Compound	Symmetry	System	Functional	Remark	Result
Mg_3 on NH-terminated TiN(111), NH filling every site of the next N layer	-	most stable configuration found, no reaction with the surface	PBEsol	the same calculation in r2SCAN+rVV10 missed its lab check; an idealized termination	binding energy per atom against isolated adatoms (positive if bound) 0.11 eV; energy to detach one atom as an isolated adatom 0.16 eV; energy per atom relative to the bulk metal 0.00 eV; binding energy per atom against free atoms (positive if bound) 1.72 eV
hydroxylated α-cristobalite SiO2(101) (single silanols, 4.9 OH/nm²)	-	band of the bend of OH bonded to Si (mixed with the Si-O stretch of OH bonded to Si; motion of the slab's own bonds; the higher in wavenumber of 2 such; one mode per cell) at the reacting site before the step Ga-O-H* + HfCl4 → Ga-O-HfCl3* + HCl (earlier: GaMe3 binds at O-H and loses Me as CH4, then H2O replaces the grafted group's Me with OH, releasing CH4 (twice)), simulation cell of 1.6 nm²	r²SCAN+rVV10	such values missed their lab check in r2SCAN+rVV10	harmonic wavenumber 915 cm-1
a-In–Ga–Zn–O with cation ratio In:Ga:Zn = 1:4:1	-	O atom (neighbours Ga at 1.79 Å (which has 4 O), In at 2.09 Å (5 O), In at 2.14 Å (4 O); 2.48 Å from the defect) at interstitial H (charge -1; as H on metal; nearest metals In at 1.9 Å, In at 2.1 Å, Ga at 2.8 Å, In at 3.0 Å and Ga at 3.0 Å)	r²SCAN ΔSCF	not checked against measurements; a learned potential made the glass; usually not the lowest form at this charge; without the cell's charged background, about 0.2 eV higher per unit of positive charge	core-level O 1s binding-energy shift (relative to its element's mean in the defect-free film) -0.68 eV
substrate-free HfO2 film with a thickness of 8 cation layers, cut parallel to the (101) plane of the polar Pca21 crystal	-	[001] polar axis, 1×2 in-plane cell, 1 OH⁻ per 73 Å² cell bound to the positive side, each balanced by one H⁺ bound to the negative side	LDA on r²SCAN+rVV10 geometries	not checked against measurements; includes the effect of the field from its faces' net charge; the bare film is only metastable	energy change from the bare film (per pair of charges put on the faces, taking up H2O, negative if favorable) -3.936 eV
single W adatom on Cu(111) with Ag in a quarter of its top layer	-	-	r²SCAN+rVV10	this method missed its lab check on metal adatoms; the added element's arrangement is assumed	adsorption energy from the free atom (negative if bound) -3.395 eV
N on O's site in amorphous In-Zn oxide (In:Zn = 1:2)	-	at an O site originally bonded to Zn at 2.00 Å, In at 2.08 Å, Zn at 2.09 Å, In at 2.09 Å, Fermi level at the conduction band minimum, against ½N2 and ½O2	DD-PBE0	a learned potential made the glass; not checked against measurements, and a related check on crystals missed; one site in one model; may include the glass's own relaxation; a lower form of another sort isn't counted	formation energy (charge -1) 3.76 eV
2H-MoSe2 (P63/mmc) with Br on 2.08% of the Se sites (6.7×10²⁰ cm⁻³)	-	bulk layered crystal, periodic array of neutral dopants, at the undoped r2SCAN+rVV10 lattice, no spin-orbit coupling	LAK on r²SCAN+rVV10 geometries	not checked against measurements	energy of the conduction valley at 0.25 of the way from K to H relative to the band edge (undoped host) 0.172 eV; change on doping in the energy of the conduction valley at 0.25 of the way from K to H relative to the band edge 0.069 eV; depth of the valence valley at K below the valence band edge (undoped host) 0.315 eV; change on doping in the depth of the valence valley at K below the valence band edge -0.008 eV
interface model of monoclinic HfO2(001) on a-SiO2	-	Si atom (bonded to 3 O at 1.60 to 1.64 Å and 1 N at 1.85 Å; bonded to the added N; 1.3 Å into the amorphous SiO2 from the interface) at an O vacancy with added N (charge +3; 0.6 Å into the amorphous SiO2 from the interface) in a stack	PBEsol ΔSCF on HSE06 geometries	atoms' shifts narrowly missed their lab check; one small model of the interface; includes a wider rearrangement of the stack; atoms move off their sites; the atoms were relaxed in a higher electronic state; a final state kept from drawing electrons into an empty level; the frozen core made Si's shifts 12% too large in test molecules	core-level Si 2p binding-energy shift (relative to the mean line inside the amorphous SiO2 without the defect) 0.51 eV; initial-state part of the Si 2p shift (relative to the mean line inside the amorphous SiO2 without the defect) 1.29 eV; final-state (screening) part of the Si 2p shift (relative to the mean line inside the amorphous SiO2 without the defect) -0.78 eV
an O vacancy near the interface of amorphous HfO2 on monolayer WS2	-	6.1 Å into the amorphous HfO2 from interface 1, total charge 0, reaction: the O vacancy + H2 → 2 H on its cations	HSE06+D3(BJ) + transition-state theory with a kT/h prefactor	one path at one site in one model; the H2 is bound to the site; not checked against measurements	log10 of the zero-point-corrected reverse rate per second (at 125 °C) -7.5; log10 of the zero-point-corrected reverse rate per second (at 400 °C) 1.0
amorphous In-Ga-Zn oxide (In:Ga:Zn = 1:3:6)	-	In atom (with a share of the trapped electrons; neighbours O at 2.15, 2.25, 2.27 and 2.55 Å; nearest metal Zn at 2.73 Å; 1.64 Å from the defect) at an O vacancy with one H 3.6 Å away (charge -1; as H on metal; the missing O was bonded to 4 Zn; the metals nearest to the vacant site are Zn at 1.6 Å, In at 1.6 Å, Zn at 1.9 Å, Zn at 3.3 Å and Zn at 3.5 Å)	LAK on r²SCAN geometries	such values missed their lab check, which had only other elements; a learned potential made the glass; metals trap two of the electrons, and in HSE06 such forms are almost never as stable as charge +1	quadrupole coupling C_Q of ¹¹⁵In -311 MHz; field-gradient asymmetry η 0.22
InGaZnO4 in a low-density amorphous state at 5.24 g/cm³	-	H atom (neighbours Ga at 1.61 Å (which has 3 O); nearest O at 2.77 and 2.77 Å) at an O vacancy holding one H (charge 0; as H on metal; the missing O was bonded to 2 In and 1 Ga; nearest metals Ga at 1.9 Å, In at 2.3 Å, In at 2.4 Å, In at 2.9 Å and Ga at 3.2 Å)	r2SCAN	a learned potential made the glass; this form is never the stable one in HSE06	net s spin on the atom (in its PAW sphere) 0.010 electrons
ferroelectric LiTaO3	R3c	Si on O's site, with the pure elements as reservoirs	HSE06	an unsure finite-size correction; not checked against measurements	formation energy with Fermi level in mid gap -0.50 eV